First-principles data

Calculations on a Cr_Sn center in cassiterite (SnO2) (charge -1, spin 3/2, about D2h symmetry, nucleus: Sn with 6 O at 2.03 to 2.09 Å, 3.68 Å from the atom with the most spin, mean of 4 alike) with PBEsol on HSE06 geometries (remark: not a gapped ground state in this method; the isotropic part lacks core polarization) yield a Fermi contact term of the ¹¹⁹Sn hyperfine interaction of -114 MHz and an A_dip(¹¹⁹Sn) (A∥ = A_iso + 2A_dip) of -0.90 MHz.